Crystal	Symmetry	Case	Functional	Remark	Hole mass (harmonic mean over directions) [m_e]
tetragonal La1 Li1 O6 Ti2	I-42m, tetragonal	4.5 GPa	RPBE	doubtful	2.435
tetragonal O2 Sn1 Zn1	P4/nmm, tetragonal	-	SCAN	-	0.659